First-principles data

Calculations on Ti3Cu4 in I4/mmm (-1% uniaxial strain along [001]) with MACE-MPA-0 (machine-learned potential) yield a lowest zone-center optical phonon frequency (negative if imaginary) of 108.0 1/cm.

Calculations on AuPS₂ in Cm with PET-OMAD-S+D3(BJ) (machine-learned potential) yield a lowest zone-center optical phonon frequency (negative if imaginary) of 79.97 1/cm.

Calculations on Pt₃Ru₅ in Amm2 with MACE-MPA-0 (machine-learned potential) yield a lowest zone-center optical phonon frequency (negative if imaginary) of 70.23 1/cm.

Calculations on Hg₃Mg₂Se₃Te₂ in R3m (biaxially strained by +1.5% in the (0001) plane) with PET-OMAD-S+D3(BJ) (machine-learned potential) yield a lowest zone-center optical phonon frequency (negative if imaginary) of 12.95 1/cm.

With DFT-PBEsol, we obtain for YLiTe₂ in R3̄m a lowest zone-center optical phonon frequency (negative if imaginary) of 93.92 1/cm, a mean clamped-ion dielectric constant of 9.145 and a polarization-averaged long-wavelength refractive index of 3.024.

Calculations on MgNa₂C₂O₆ in R3̄m with DFT-PBEsol yield a lowest zone-center optical phonon frequency (negative if imaginary) of -148.0 1/cm.

Calculations on LiAsF6 in Fm-3m with DFT-PBEsol yield a lowest zone-center optical phonon frequency (negative if imaginary) of -48.27 1/cm, a mean clamped-ion dielectric constant of 1.912, a polarization-averaged long-wavelength refractive index of 1.383 and a birefringence Δn (ne − no) of 0.000.

With SevenNet-l3i5 (machine-learned potential), we obtain for AlFe₂Zr₂ in Immm (uniaxial strain ∥ [100]: +3%) a lowest zone-center optical phonon frequency (negative if imaginary) of 133.0 1/cm.

Calculations on HgAl4As4Se in R3m with PET-OMat-S (machine-learned potential) yield a lowest zone-center optical phonon frequency (negative if imaginary) of 27.97 1/cm.

With DFT (LDA), we obtain for VAu₃Te₄ in P4̄3m a lowest zone-center optical phonon frequency (negative if imaginary) of 37.14 1/cm.

With SevenNet-l3i5 (machine-learned potential), we obtain for ScGa₄YN₆ in P3m1 a lowest zone-center optical phonon frequency (negative if imaginary) of 49.92 1/cm.

Calculations on Ge₂Sn₄Se₅Te in P3m1 (biaxially strained by -0.5% in the (112̄0) plane) with DFT-r2SCAN yield a lowest zone-center optical phonon frequency (negative if imaginary) of 24.84 1/cm.

With rigid-ion Morse (force field), we obtain for BaMg4O5 in C2/m a lowest zone-center optical phonon frequency (negative if imaginary) of 99.90 1/cm.

Calculations on Ag₃Pt₂ in R3̄m with EAM (force field) yield a lowest zone-center optical phonon frequency (negative if imaginary) of 37.68 1/cm.

With DFT-r2SCAN, we obtain for Al2ZrO5 in Cmcm (+1% biaxial strain in the (001) plane, other dimensions held) a lowest zone-center optical phonon frequency (negative if imaginary) of -76.20 1/cm, a mean clamped-ion dielectric constant of 3.445 and a polarization-averaged long-wavelength refractive index of 1.856.

Calculations on Hf2Sn in I4/mcm with MACE-MPA-0 (machine-learned potential) yield a lowest zone-center optical phonon frequency (negative if imaginary) of 39.20 1/cm.